Task: estimate the r2SCAN result for cubic Y3SnB (Pm-3m).
Answer: N(EF) 0.26 per eV per atom

Q: What does r²SCAN+rVV10 shifted to the HSE06 gap give for (NH4)2SnCl6 (Fm-3m)?
A: The long-wavelength refractive index is 1.73, the ε_inf is 3.00, the n(589 nm) is 1.76, the constringence is 36, the energy at which direct absorption first reaches 1 per micrometre is 4.36 eV and the calculated E_onset − Eg is 0.50 eV.
In experiments on (NH4)2SnCl6 (Fm-3m), the refractive index is 1.678 (single crystal, at 589 nm).

Q: What does r²SCAN+U give for tetragonal BaLaNiRuO6 (I-4)?
A: The ΔHf is -2.4 eV/atom.

Q: What does r²SCAN+rVV10 give for monoclinic Ba2USbSe6 (P21/c)?
A: The U–Se nearest-neighbor distance is 2.72 angstrom, the Sb–Se nearest-neighbor distance is 2.80 angstrom and the Ba–Se nearest-neighbor distance is 3.25 angstrom.

Task: estimate the r2SCAN result for trigonal CdVSbO6 (P-31c).
Answer: energy above the ground-state hull 87 meV atom⁻¹, atomisation energy per atom 4.65 eV/atom, crystal density 5.83 g cm⁻³ and SOC-corrected formation energy -1.831 eV/atom

Q: What does HSE06 give for triclinic Ba2Cu2FeF12 (P-1)?
A: The max. abs. magnetic moment per Fe atom (within atomic spheres) is 4.08 μ_B, the max. abs. magnetic moment per Cu atom (within atomic spheres) is 1.06 μ_B and the max. abs. magnetic moment per F atom (within atomic spheres) is 0.14 μ_B.

Q: What does r²SCAN shifted to the HSE06 gap give for tetragonal Rb2BaPuF8 (I-4m2)?
A: The long-wavelength refractive index is 1.50, the ε_inf is 2.25, the n(589 nm) is 1.51, the long-wavelength birefringence is 0.007, the birefringence at 589 nm is 0.008 and the constringence is 72.

Task: estimate the r²SCAN+rVV10 result for triclinic C8H16Ba2O14 (P-1).
Answer: average electron effective mass 10.00 m_e

Task: estimate the r2SCAN result for rhombohedral manganese(II) carbodiimide (R-3m).
Answer: slope of Eg versus pressure -46.3 meV/GPa, calculated ∂Eg/∂(ln V) 4.32 eV, volume dependence of the magnetic moment, ∂ln m/∂ln V 0.13 and bulk modulus (K) 93.2 GPa

Task: estimate the r2SCAN result for tetragonal ZrNi15Ge4 (P4/mmm).
Answer: CIE 1976 lightness 84, redness (a*) 0.00, b* value 9 and C* 9

Q: What does r²SCAN+rVV10 give for orthorhombic La3AlTe6 (Cmc21)?
A: The slope of Eg versus pressure is -65.0 meV/GPa, the calculated ∂Eg/∂(ln V) is 2.61 eV, the calculated rate of change of the minimum vertical gap with the natural logarithm of volume is 2.00 eV and the bulk modulus (K) is 40.2 GPa.

Q: What does r2SCAN give for orthorhombic YZn3 (Pnma)?
A: The shortest Zn–Zn distance is 2.54 angstrom and the Y–Zn nearest-neighbor distance is 2.97 angstrom.

Q: What does r²SCAN+rVV10 give for cubic Cs2PaBr6 (Fm-3m)?
A: The me* (DOS) is 7.3 m_e, the conduction-band effective DOS at 300 K is 5e+20 per cm³, the E(next same-spin CB) − E(lowest CB) is 0.00 eV, the energy offset to the CBM of the other spin channel is 0.49 eV, the valence band DOS mass is 23 m_e and the VB effective density of states at 300 K is 2.7e+21 per cm³.

Task: estimate the r2SCAN result for tetragonal YCo2SiP (I4mm).
Answer: elastic shear modulus 103 GPa, Young modulus 254 GPa, Poisson's ratio σ 0.23, crystal density 6.25 g cm⁻³, bulk modulus (K) 154 GPa and universal elastic anisotropy (AU) 0.14

Q: What does r2SCAN give for trigonal Ba6IrAg (P-31c)?
A: The net magnetic moment μ is 0.1 μB per atom.

Q: What does HSE06 give for elemental silicon clathrate IV?
A: The calculated Eg is 1.7 eV.
Experimentally, Si (Fd-3m) has a band gap of 1.11 eV (300 K).

Q: What does r2SCAN give for trigonal Ba3CaPa2O9 (P-3m1)?
A: The effective mass of holes in the a–b plane is 2.2 m_e and the effective hole mass along the crystallographic c axis is 1.3 m_e.

Q: What does r2SCAN give for rhombohedral CdRuF6 (R-3)?
A: The main component Vzz of the EFG tensor at F is 14.9 ×10²¹ V/m² and the (Vxx − Vyy)/Vzz at the F site is 0.21.

Task: estimate the r²SCAN+U result for orthorhombic BiCrTaO6 (Cmm2).
Answer: K/G 2.23, longitudinal wave velocity 6.14 km s⁻¹, S-wave velocity VS 3.25 km s⁻¹, mean sound speed 3.64 km s⁻¹, T_Debye 470 K and lower limit of lattice thermal conductivity 1.3 W/(m K)

Task: estimate the r2SCAN result for monoclinic Ag2HgCl2F2 (C2/m).
Answer: r2SCAN Eg w/o SOC 1.01 eV

Q: What does r2SCAN give for NiScPa2S5 (Cmc21)?
A: The Ni–S nearest-neighbor distance is 2.15 angstrom, the Sc–S nearest-neighbor distance is 2.54 angstrom and the Pa–S nearest-neighbor distance is 2.74 angstrom.

Task: estimate the r²SCAN+rVV10 result for monoclinic C3H6ClNO (P21/c).
Answer: ΔHf -0.4 eV/atom

Task: estimate the r2SCAN result for monoclinic LaYNi (P21/m).
Answer: unscreened plasma frequency 2.62 eV, Fermi-surface rms average of vF 2.91 ×10⁵ m/s, interconnect figure of merit ρλ 22.6 ×10⁻¹⁶ Ω m², lowest Drude plasma frequency 2.19 eV, maximum plasma frequency 2.99 eV and best-axis ρλ 19.4 ×10⁻¹⁶ Ω m²

Task: estimate the r2SCAN result for tetragonal La5Mg4Al4 (I4/m).
Answer: La 5d contribution to N(EF) in states per eV per La atom 1.07, La 4f contribution to N(EF) in states per eV per La atom 0.085 and Al 3p contribution to N(EF) in states per eV per Al atom 0.49